Computed values

## BiPd (space group P63/mmc), (11-20) surface, 6.4 Å film
GGA-PBEsol results
surface energy γ: 0.90 J/m²